{"compound": "LaAs2P", "space_group": "Pm, monoclinic", "system": "hole transport", "method": "HSE06 + SOC", "maximum power factor per unit relaxation time (PF/τ) at room temperature [×10¹⁰ W/(m K² s)]": 18, "maximum power factor per unit relaxation time (PF/τ) at 600 K [×10¹⁰ W/(m K² s)]": 51, "maximum power factor per unit relaxation time (PF/τ) at 900 K [×10¹⁰ W/(m K² s)]": 79}
{"compound": "K2Hg3Ge2S8", "space_group": "C2", "method": "r2SCAN+rVV10 and r2SCAN", "largest longitudinal piezoelectric stress constant [C/m²]": 0.13, "maximum longitudinal piezoelectric strain constant [pC/N]": 4.7, "highest shear-mode piezoelectric charge coefficient [pC/N]": 9.0, "absolute value of the hydrostatic piezoelectric modulus d_h [pC/N]": 1.3, "effective g_33 along the optimum direction [mV m/N]": 58.3, "maximum thickness-mode electromechanical coupling coefficient k_t² [%]": 0.5}
{"compound": "MnS2", "space_group": "P-3m1", "method": "r2SCAN+rVV10", "remark": "may be too low, without LO-TO splitting", "highest lattice vibrational frequency [cm^-1]": 399}
{"compound": "Ti3Ni4Bi2Sb2", "space_group": "I-42m, tetragonal", "system": "hole transport", "method": "HSE06 + SOC", "Seebeck coefficient at room temperature and a carrier concentration of 1e+18 cm⁻³ [uV/K]": 556, "Seebeck coefficient at room temperature and a carrier concentration of 1e+19 cm⁻³ [uV/K]": 358, "Seebeck coefficient at room temperature and a carrier concentration of 1e+20 cm⁻³ [uV/K]": 163, "Seebeck coefficient at room temperature and a carrier concentration of 1e+21 cm⁻³ [uV/K]": 50}
{"compound": "HfSe3", "space_group": "P21/m, monoclinic", "method": "r2SCAN meta-GGA", "electron-phonon contribution to the band gap temperature coefficient at room temperature (fixed lattice) [meV/K]": -0.30, "explicit (electron-phonon) part of the zero-point shift of E_g [meV]": -74, "electron-phonon renormalization of the band gap at room temperature (fixed lattice) [meV]": -128}
{"compound": "BaPt", "space_group": "P63/mmc, hexagonal", "method": "r2SCAN meta-GGA", "phonon free energy F_ph(50 K) [meV atom⁻¹]": 12, "phonon free energy F_ph(100 K) [meV atom⁻¹]": 3, "phonon free energy F_ph(200 K) [meV atom⁻¹]": -33, "phonon free energy F_ph(298 K) [meV atom⁻¹]": -80, "phonon free energy F_ph(600 K) [meV atom⁻¹]": -271, "phonon free energy F_ph(1000 K) [meV atom⁻¹]": -583}
{"compound": "Hf2SeS3", "space_group": "P-3m1, trigonal", "method": "r2SCAN and r2SCAN+rVV10", "total (electronic + ionic) dielectric constant": 27}
{"compound": "AlPO4", "space_group": "P21", "method": "r2SCAN meta-GGA", "C11 [GPa]": 49.8, "C12 [GPa]": -18.7, "C13 [GPa]": -1.9, "C22 [GPa]": 53.6, "C23 [GPa]": 21.1, "C33 [GPa]": 59.4}
{"compound": "SrBiVO5", "space_group": "P-1, triclinic", "system": "CB electrons", "method": "r2SCAN + SOC", "maximum power factor per unit relaxation time (PF/τ) at room temperature [×10¹⁰ W/(m K² s)]": 11, "maximum power factor per unit relaxation time (PF/τ) at 600 K [×10¹⁰ W/(m K² s)]": 16, "maximum power factor per unit relaxation time (PF/τ) at 900 K [×10¹⁰ W/(m K² s)]": 15}
{"compound": "Ba2InTiS5", "space_group": "Cmc21, orthorhombic", "system": "T/K = 600", "method": "r2SCAN+rVV10", "lattice thermal conductivity (k_L) [W/mK]": 0.85, "isotopically pure lattice thermal conductivity [W/mK]": 0.85, "lattice thermal conductivity at a crystallite size of 100 nm [W/mK]": 0.72, "phononic thermal diffusivity [mm²/s]": 0.53, "heat capacity at constant volume (C_v) [MJ/(m³ K)]": 1.62, "anharmonic phonon line width in % of frequency (heat-capacity-weighted average)": 7.0}
{"compound": "Cd4TeSeS2", "space_group": "I-42m, tetragonal", "method": "r2SCAN+rVV10 and r2SCAN", "average longitudinal optical (LO) phonon energy [meV]": 30}
{"compound": "AgMg2GaTe4", "space_group": "I-42m, tetragonal", "method": "r2SCAN meta-GGA", "remark": "signs depend on the cell's orientation", "NLO coefficient d14 [pm/V]": -38.3}
{"compound": "Ca2BrClF2", "space_group": "P4mm, tetragonal", "system": "T/K = 600", "method": "r2SCAN+rVV10", "lattice thermal conductivity (k_L) [W/mK]": 1.8, "isotopically pure lattice thermal conductivity [W/mK]": 1.8, "lattice thermal conductivity at a crystallite size of 100 nm [W/mK]": 1.6, "phononic thermal diffusivity [mm²/s]": 0.80, "heat capacity at constant volume (C_v) [MJ/(m³ K)]": 2.22, "anharmonic phonon line width in % of frequency (heat-capacity-weighted average)": 5.9}
{"compound": "Ca2AgSi3", "space_group": "Fmmm, orthorhombic", "method": "r2SCAN meta-GGA", "free-carrier plasma frequency [eV]": 1.9, "rms Fermi velocity [×10⁶ m/s]": 0.49, "ω_log [meV]": 20, "root-mean-square phonon energy ħω_2 weighted by electron–phonon coupling [meV]": 27, "λ⟨ω²⟩ [meV²]": 100, "median phonon energy weighted by α²F(ω)/ω [meV]": 18}
{"compound": "PdV2O6", "space_group": "C2/c, monoclinic", "method": "r2SCAN + SOC", "remark": "The undoped crystal's own electrons and holes change the coefficient by 10 μV/K or more up to 10¹⁸ per cm³ at 600 K and up to 10¹⁹ at 900 K, and the second set's often at heavier doping and lower temperature too. Those values hang on the gap, and on giving electrons and holes the same relaxation time. r2SCAN usually makes a gap too narrow. HSE06 gives these bands a gap of 1.99 eV", "σ/τ (undoped, 600 K) [×10¹⁸ per Ω m s]": 0.0031, "σ/τ (undoped, 900 K) [×10¹⁸ per Ω m s]": 0.064}
{"compound": "CuC6N2H4SCl", "space_group": "Ima2, orthorhombic", "method": "r2SCAN+rVV10", "highest lattice vibrational frequency [cm^-1]": 3203}